First-principles data

Q: What does r2SCAN give for Li2NiH4 (I4/mmm)?
A: The ΔE_f is -0.3 eV/atom.

Q: What does r2SCAN give for rhombohedral Be3ScO3(BO3) (R3)?
A: The ΔE_f is -2.9 eV/atom.

Task: estimate the r2SCAN+U+rVV10 result for tetragonal CsNiICl2 (P4/mmm).
Answer: ΔE_f -1.2 eV/atom

Q: What does PBE give for SmPd2In (Fm-3m)?
A: The ΔE_f is -0.8 eV/atom.

Task: estimate the r2SCAN result for monoclinic Na2Ni2SnO6 (C2).
Answer: ΔE_f -1.5 eV/atom

Task: estimate the r2SCAN+rVV10 result for tetragonal ScHfTaO6 (P42nm).
Answer: ΔE_f -3.6 eV/atom

Q: What does r2SCAN give for EuBeP (P-6m2)?
A: The ΔE_f is -1.0 eV/atom.

Q: What does PBE give for monoclinic Ni2Hf3Ta2O13 (C2/m)?
A: The ΔE_f is -2.6 eV/atom.

Task: estimate the r2SCAN result for monoclinic Fe4BeSi5 (C2/m).
Answer: ΔE_f -0.1 eV/atom

Q: What does PBE give for tetragonal AgBa2TeO6 (I4/m)?
A: The ΔE_f is -1.6 eV/atom.

Q: What does r2SCAN+rVV10 give for TlPaS3 (Pm-3m)?
A: The ΔE_f is -1.4 eV/atom.

Task: estimate the r2SCAN result for cubic Fe9Co7 (Pm-3m).
Answer: ΔE_f -0.2 eV/atom

Task: estimate the PBE result for cubic LiMnNiGe (F-43m).
Answer: ΔE_f -0.2 eV/atom

Q: What does PBE give for monoclinic Ni5CuB4 (C2/m)?
A: The ΔE_f is -0.2 eV/atom.

Q: What does r2SCAN give for orthorhombic Ba2Ir2SbAs (Pmc21)?
A: The ΔE_f is -0.7 eV/atom.

Task: estimate the r2SCAN result for trigonal Tm2O2Se (thulium oxyselenide) (P-3m1).
Answer: ΔE_f -3.5 eV/atom